Computed values

- Cs4RbLiO2Se in P4/mmm, no. 123: HSEsol calculated Eg 1.87 eV